First-principles data

harmonic transition-state theory on optB88-vdW//rev-vdW-DF2 predicts that the splitting of surface-bound HI into hydrogen and iodine adatoms on the (0001) face of ruthenium already carrying 2.9 PF3 per square nanometer (in-plane cell area 1.02 nm²) (remark: the same calculation in rev-vdW-DF2 missed its lab check on clean surfaces' barriers; the saddle is mainly another motion than the bond's breaking) has a log10 of the forward rate constant in s⁻¹ (200 °C) of 12.5, a log10 of the forward rate constant in s⁻¹ (300 °C) of 12.5, a log10 of the forward rate constant in s⁻¹ (400 °C) of 12.6 and a log10 of the backward rate constant in s⁻¹ (300 °C, per site at unit coverages) of -5.0.
harmonic transition-state theory on r²SCAN+rVV10//rev-vdW-DF2 predicts that the reaction of adsorbed Rh(CH2CHCH2) with adsorbed O to give adsorbed Rh and adsorbed CH2CH(CH2)O on the (100) surface of rhodium (remark: the same calculation in rev-vdW-DF2 missed its lab check on barriers; the saddle is only one stage's, and another may be higher; DFT didn't follow the whole path) has a log10 of the forward rate constant in s⁻¹ (200 °C, per site at unit coverages) of -7.7, a log10 of the forward rate constant in s⁻¹ (300 °C, per site at unit coverages) of -4.5, a log10 of the forward rate constant in s⁻¹ (400 °C, per site at unit coverages) of -2.2 and a log10 of the backward rate constant in s⁻¹ (300 °C, per site at unit coverages) of 2.7.
harmonic transition-state theory on r²SCAN+rVV10//rev-vdW-DF2 predicts that the Mo(acac)3* → Mo(CH3C(O)CC(CH3)O)(acac)2* + H* step on Mo(110) with 9.1 H per 100 Å² preadsorbed (1.75 nm² cell, acac: acetylacetonate) (remark: the same calculation in rev-vdW-DF2 missed its lab check on clean surfaces' barriers; may be too fast, as any rise to the separated fragments isn't counted) has a log10 of the forward rate constant in s⁻¹ (200 °C) of 8.0, a log10 of the forward rate constant in s⁻¹ (300 °C) of 8.9, a log10 of the forward rate constant in s⁻¹ (400 °C) of 9.6 and a log10 of the reaction probability per collision from the gas (300 °C, if the layer doesn't block it) of 0.0.
harmonic transition-state theory on RPBE//rev-vdW-DF2 predicts that the reaction IrCl(CO)3* + Zn* → Ir(CO)3* + ZnCl* on Ir(111) precovered with 15.5 Zn per nm² (in-plane cell area 1.03 nm²) (remark: it may split as it lands; the barrier may be too low, as DFT didn't follow the whole path; DFT didn't follow the whole path; may be too fast, as any rise to the separated fragments isn't counted) has a log10 of the forward rate constant in s⁻¹ (200 °C, per site at unit coverages) of 13.0, a log10 of the forward rate constant in s⁻¹ (300 °C, per site at unit coverages) of 13.1 and a log10 of the forward rate constant in s⁻¹ (400 °C, per site at unit coverages) of 13.1.